{"formula": "Fe7Ni", "sg": "P4/mmm, tetragonal", "xc": "PBEsol+DMFT", "maximum long-time d-shell magnetic moment in the paramagnetic phase [Bohr magnetons]": 0.959, "instantaneous d-shell moment (maximum over sites) [Bohr magnetons]": 2.033}